DFT results

Within HSE06 on r2SCAN geometries, an O atom (bonded to 2 In and 1 Ga; 3.97 Å from the defect) at interstitial H (charge +1; as a hydroxyl; nearest metals In at 2.5 Å, Ga at 2.7 Å, In at 2.7 Å, In at 2.8 Å and In at 3.1 Å) in amorphous indium gallium zinc oxide with an atomic ratio of In:Ga:Zn = 2:1:1 (remark: such values missed their lab check; a learned potential made the glass) is found to have a C_Q (e²qQ/h) of ¹⁷O of 5.36 MHz.